{"formula": "As dangling bond backed by one each of As, Ga and In, with an Cl atom added, near the interface of Al₂O₃ on As-terminated In₀.₅Ga₀.₅As(001)", "case": "1.3 Å into the In0.5Ga0.5As from interface 2, the lower As-terminated (001) face of In0.5Ga0.5As against Al2O3", "xc": "DFT-r2SCAN", "remark": "one site in one model; one charge is only metastable; a lower structure may be missing; the passivant doesn't stay bonded at the defect; the defect moves or rebonds away from this site; the same calculation in HSE06 missed its lab check", "Et − Ev (-1/-2), In₀.₅Ga₀.₅As [eV]": 0.28}
{"formula": "an In vacancy near the interface of pseudomorphic In0.5Ga0.5As on InP(001)", "case": "5.1 Å into the In0.5Ga0.5As from interface 1, at a site bonded to 4 As", "xc": "TASK", "remark": "one site in one model; the defect moves or rebonds away from this site; not converged with the cell's size; the same calculation in HSE06 missed its lab check", "Et − Ev (+1/-2), In₀.₅Ga₀.₅As [eV]": 0.30}
{"formula": "As vacancy near the pseudomorphic In₀.₅Al₀.₅As/In₀.₅Ga₀.₅As(001) interface", "case": "2.2 Å into the In0.5Al0.5As from interface 1, at a site bonded to 2 Al + 2 In", "xc": "HISS", "remark": "one site in one model; one charge is only metastable; the same calculation in HSE06 missed its lab check", "Et − Ev (+3/+1), In₀.₅Ga₀.₅As [eV]": -0.14, "Et − Ev (+2/+1), In₀.₅Ga₀.₅As [eV]": -0.41, "Et − Ev (+1/0), In₀.₅Ga₀.₅As [eV]": 1.07, "Et − Ev (+1/-1), In₀.₅Ga₀.₅As [eV]": 1.04, "Et − Ev (0/-1), In₀.₅Ga₀.₅As [eV]": 1.00}